DFT-LDA predicts that Cs3Au2Br in Immm has a hole conductivity effective mass (directional harmonic mean) of 0.656 mₑ.